potassium monofluorophosphate (space group Pnma)
functional: r2SCAN
Fröhlich α (electrons): 4.39
polaron binding energy for electrons: 172 meV
electron polaron effective mass: 1.6 m0
hole Fröhlich coupling constant: 12.1
⟨ħω_LO⟩: 37 meV

Cd<sub>3</sub>MgTe<sub>4</sub> (space group I-42m)
functional: HSE06
clamped-ion dielectric permittivity ε(∞): 6.41
index of refraction: 2.53
optical anisotropy Δn: 0.002
reflectance R (hν < E<sub>g</sub>): 0.188
electronic polarizability: 42.1 Å³ per formula unit

InB<sub>5</sub>O<sub>10</sub>H<sub>2</sub> (space group C2), 600 K
functional: r2SCAN
lattice thermal conductivity: 7.0 W/m-K
lattice contribution to thermal conductivity in the isotopically pure limit: 7.0 W/m-K
lattice thermal conductivity κ<sub>L</sub> for 100 nm grains: 5.3 W/m-K
phonon thermal diffusivity D<sub>ph</sub>: 1.8 mm²/s
constant-volume volumetric heat capacity ρc_v: 3.94 MJ/(m³ K)
specific-heat-weighted anharmonic phonon linewidth in percent of frequency: 3.8

matlockite-type terbium oxychloride
functional: r2SCAN
constant-volume specific heat (Cv, 298 K): 0.306 kJ/(kg K)

ordered Sn<sub>0.75</sub>Ge<sub>0.25</sub> (space group P-4m2), 600 K
functional: r2SCAN
median mean free path (MFP) of heat-conducting phonons: 120 nm
v<sub>median</sub> of heat-carrying phonons: 2.0 km/s
median lifetime of heat-carrying phonons: 55 ps

orthorhombic Mo<sub>9</sub>Se<sub>11</sub>
functional: r2SCAN
remark: has imaginary modes
frequency of the most unstable phonon mode: -79 cm^-1
highest lattice vibrational frequency: 305 cm^-1

SrMgGe (space group Pnma)
functional: r2SCAN
mean Sr on-site force constant: 66 N/m
mean Mg on-site force constant: 65 N/m
mean Ge on-site force constant: 76 N/m

magnesium fluorosilicate (space group R-3)
functional: r2SCAN
highest lattice vibrational frequency: 863 cm^-1
highest zone-center longitudinal optical phonon frequency: 863 cm^-1
arithmetic mean of the phonon frequencies: 392 cm^-1
Debye temperature from the first moment of the phonon density of states: 751 K
largest phonon DOS gap: 109 cm^-1
phonon zero-point energy E<sub>ZP</sub>: 72.8 meV atom⁻¹